Calculated properties

With r²SCAN, we obtain for a neutral H interstitial in ZrNbN2 (space group P63mc) (32-atom cell) a density of states within about 0.4 eV of the Fermi level of 0.335 states/eV per atom. With r²SCAN, we obtain for the (001) RhMnP surface (space group Pnma, orthorhombic) (10.5 Å thick film) a density of states within about 0.2 eV of the Fermi level of 0.412 states/eV per atom, a spin polarisation near the Fermi level of -7.97 % and a largest spin moment on one atom of 4.013 μB.